Computed values

When the reaction Si-H* + SiCl4 → Si-SiCl3* + HCl (ligand exchange on a hydrogen-ended surface) on Si(111) with all top-layer Si atoms singly H-terminated (calculated in a cell of 1.15 square nanometers) is calculated with rev-vdW-DF2//r²SCAN+rVV10 (remark: not checked against measurements), the E_ads before reaction (negative = bound) is -0.31 eV, the reaction energy from separated reactants to separated products is 0.39 eV, the overall reaction energy at the most favourable site found (isolated reactants → isolated products) is 0.34 eV, the E(adsorbed products before desorption) − E(separated reactants) is 0.19 eV and the desorption energy of the gaseous byproduct is 0.20 eV.
When the reaction O-H* + SiMe3(NMe2) → O-SiMe3* + HNMe2 (SiMe3(NMe2) = (dimethylamino)trimethylsilane) on a-HfO₂ (6.7 OH/nm²) (cell footprint 1.19 nm²) is calculated with r²SCAN+rVV10 (remark: this method missed its lab check on barriers; one patch of a glass that a learned potential made), the transition-state energy relative to the adsorbed state is 0.76 eV and the ETS − E(separated reactants) is -0.41 eV.
We ran transition-state theory on r²SCAN+rVV10 on the reaction O-H* + MoOCl4 → O-MoOCl3* + HCl at a full inhibitor layer of acetic acid (bound by AcOH + OH* → C2H3O2* + H2O; 3.4 per nm²) on a-SiO₂ (4.1 OH/nm²) (supercell area 1.45 nm², p_gas = 10 Pa) (remark: not checked against measurements; an unconfirmed saddle; one patch of a glass that a learned potential made; the slab has a lower form; with estimated vibrations) and found that its log10(A / s⁻¹) for the reaction from the adsorbed state at 400 °C is 13.2 and its log10 k_fwd (k_fwd in s⁻¹, adsorbed reactant) at 400 °C is -6.0.
We ran PBEsol on the open step edge parallel to [112̄] between (111) terraces of cubic Al (Fm3̄m) (unreconstructed monatomic step, vicinal (354) surface, terrace width 11.4 Å, Al atom with coordination number 6 (cutoff 3.41 Å)) and found that its atomic shift from the bulk-truncated position perpendicular to the vicinal plane (positive toward the vacuum) is -0.10 angstrom and its mean signed deviation of bond lengths from their bulk values is -2.5 %.
We ran r²SCAN+rVV10 on a shorted capacitor of polar (Pca21) Hf0.5Zr0.5O2 (001) between Co-ended CoSi2(001) electrodes (8 cation planes thick, ordered alloy, fluorite-type CoSi2 strained to fit the film, abrupt single-domain model, polarization counted from cubic fluorite, polarized from bottom to top, with one O vacancy in the outermost layer at the bottom interface, one per 53 Å², neutral cell) (remark: not checked against measurements; the electrode is strained by up to 5.1%) and found that its relaxed d_min(vac–Zr) is 2.09 angstrom, its relaxed d_min(vac–Si) is 2.43 angstrom, its relaxed d_min(vac–O) is 2.34 angstrom, its relaxed d_min(vac–Hf) is 2.19 angstrom and its relaxed d_min(vac–Co) is 1.91 angstrom.
We ran ωB97M-V without VV10//ωB97X-D3(BJ) on gaseous FeCl(CO)4 (name: tetracarbonylchloroiron) (remark: not checked against measurements) and found that its orientationally averaged static electronic polarizability is 15.1 Å3.
When the aqueous cleavage of the Si-O bond of SiF3-OSi(CH3)3 (a cluster model of a silylated oxide or low-k film) by F⁻ (3 added explicit waters, c(etchant) = 1 mol/L, along the associative path) is calculated with PBE0-D3(BJ)/SMD//B3LYP-D4 (remark: this method missed its lab check; no saddle was found, so a constrained structure stands in for it), the ΔG‡(TS1) vs. separated reactants (Si–F formation, 25 °C) is 36.8 kJ mol⁻¹.
When wurtzite GaN with Sb on 16.7% of the cation sites (stress-free, one quasi-random Ga40Sb8N48 cell) is calculated with r2SCAN (remark: not checked against measurements; the gap is narrow, which makes responses unsure), the electromechanical coupling coefficient k_t² is 0.0 %.